DFT results

formula & symmetry & case & theory & remark & E$_{f}$ [eV] \\
\hline
Li3BiO4 & P2/c & neutral Li vacancy (site 2 of 3), 32-atom cell, from the pure elements & DFT-LDA & doubtful: it includes the strain energy of another functional's geometry & 5.2 \\